## (101) surface of α-cristobalite SiO₂ with a single-silanol density of 4.9 nm⁻², O atom (in C12H21O5Ti; bonded to 2 O) of the adsorbed product of the step O-Ti(C5Me5)(OMe)2* + O3 → O-Ti(OMe)2(C5Me5O3)* (earlier: Ti(C5Me5)(OMe)3 binds at O-H and loses OMe as MeOH), coverage 0.61 × 10¹⁴ cm⁻²
HSE06 ΔSCF on r2SCAN+rVV10 geometries results
remark: its lab check passed, but had no case like this; the product may have lower forms; less sure, as electrons probably drifted into a level that the hole pulls down
core-level O 1s binding energy (from the vacuum level of the adsorbate-free surface, calibrated to one measured line): 540.33 eV
core-level O 1s binding-energy shift (relative to the substrate's own line): 2.38 eV